DFT results

Zn2HgS2Te (P3m1), on the lattice of Cd2HgS2Te
functional: PET-OMAD-S (machine-learned potential)
shear modulus (Hill average): 14.78 GPa
Young's modulus (Hill average): 36.94 GPa
elastic constant C11: 36.73 GPa
elastic constant C12: 14.31 GPa
elastic constant C13: 14.06 GPa
elastic constant C33: 71.00 GPa

AlB5P6 (Cm)
functional: SevenNet-l3i5 (machine-learned potential)
shear modulus (Hill average): 85.23 GPa
Young's modulus (Hill average): 218.4 GPa
Poisson's ratio (Hill average): 0.281
Vickers hardness (empirical estimate): 12.87 GPa
longitudinal speed of sound in a polycrystal: 9.802 km/s
transverse speed of sound in a polycrystal: 5.408 km/s

YSc5In2N8 (R3m)
functional: SevenNet-l3i5+D3(BJ) (machine-learned potential)
shear modulus (Hill average): 109.3 GPa
Young's modulus (Hill average): 275.6 GPa
elastic constant C11: 350.3 GPa
elastic constant C12: 119.3 GPa
elastic constant C13: 111.7 GPa
elastic constant C33: 341.3 GPa

ReBC (P63mc)
functional: PET-OMat-S (machine-learned potential)
shear modulus (Hill average): 176.5 GPa
Young's modulus (Hill average): 456.0 GPa
elastic constant C11: 668.3 GPa
elastic constant C12: 98.68 GPa
elastic constant C13: 249.1 GPa
elastic constant C33: 812.4 GPa